Simulation summary

Formula; Space group; Functional; Result
CuAu6Sb; #123; r2SCAN meta-GGA; D(EF) with spin-orbit interaction 0.33 per eV per atom
Ti2Co3Pt3; #47; r2SCAN meta-GGA; "D(EF) with spin-orbit interaction 0.30 per eV per atom; E_coh with spin-orbit coupling 5.45 eV atom⁻¹"
Ca2Ag5Au4; Fmmm; r2SCAN meta-GGA; D(EF) with spin-orbit interaction 0.30 per eV per atom
Ag2AuI4; #111; r²SCAN+rVV10; D(EF) with spin-orbit interaction 0.77 per eV per atom
Pd3Pt3Sn2; #47; r2SCAN meta-GGA; D(EF) with spin-orbit interaction 0.27 per eV per atom
BaCo4Sn6; #121; r2SCAN meta-GGA; D(EF) with spin-orbit interaction 0.30 per eV per atom
Pt8GaSi2; #12; r2SCAN meta-GGA; D(EF) with spin-orbit interaction 0.37 per eV per atom
LaPdBi2; #139; r²SCAN+rVV10; D(EF) with spin-orbit interaction 0.50 per eV per atom